Cu on La's site in hexagonal La2O3 [P-3m1] (charge -1, spin 1/2, about Cs symmetry) was studied in HSE, where its combined contribution of all copper atoms to the net spin magnetisation equals 0.67 electrons, its combined contribution of all lanthanum atoms to the net spin magnetisation equals 0.01 electrons and its combined contribution of all oxygen atoms to the net spin magnetisation equals 0.32 electrons.